First-principles data

ordered InCl0.5I0.5 in Amm2; r2SCAN+rVV10; conduction-band effective mass: 0.26 mₑ
TiGeSi in F222, +1.5% uniaxial strain along [100]; DFT (PBEsol); cell parameter a: 4.955 Å; unit-cell parameter b: 8.351 Å; length of lattice vector c: 8.598 Å; density ρ: 5.548 g/cm³; average nearest-neighbor distance ⟨d_NN⟩: 2.575 Å; minimum distance from Si to its nearest neighbors: 2.574 Å
HgO in P3221, -0.75% biaxial strain in the (0001) plane; MACE-MPA-0+D3(BJ) (machine-learned potential); wavenumber of the lowest-lying optical phonon at the Brillouin zone centre (negative if imaginary): 43.06 cm^-1
Mg2ZrSiO6 in R3; MACE-MPA-0 (machine-learned potential); bulk modulus K: 141 GPa
CdVBiO6 in P-1; PET-MAD-S 1.6 (machine-learned potential); volume per atom: 13 Å³ per atom
SiNbAlC in P-3m1; DFT (PBE); density of electronic states g(E) within roughly 0.2 eV on either side of the Fermi level: 0.424 states/eV per atom
Li2TaNbO6 in R-3; revTPSS; calculated band gap: 2.9 eV
WSeTe in P6_3mc, (0001) plane strained biaxially by +1.5%; PET-OMat-S+D3(BJ) (machine-learned potential); strain energy E_s: 5.775 meV atom⁻¹; mean biaxial stress (tension positive): 2.610 GPa
FePtSb in P-62m, at 4 GPa; DFT (PBE); cell parameter a: 7.580 Å; length of lattice vector c: 2.988 Å; density ρ: 12.49 g/cm³; average nearest-neighbor distance ⟨d_NN⟩: 2.675 Å; minimum distance from Sb to its nearest neighbors: 2.631 Å; largest Sb–ligand distance in the first coordination shell: 2.988 Å
HfZrS2Se2, two-dimensional structure; HSE06@PBE; calculated band gap: 1.6 eV
Mo4S3Se4Te in Cm; r2SCAN+D3(BJ); volume per atom: 20 Å³ per atom
AlB3N3As in Pmm2; HSE06@PBE; calculated lowest direct bandgap: 1.776 eV